With r2SCAN+SOC, we obtain for trigonal C₃TaTi₂ [#164] a density of states within about 0.4 eV of the Fermi energy of 0.241 states/eV per atom.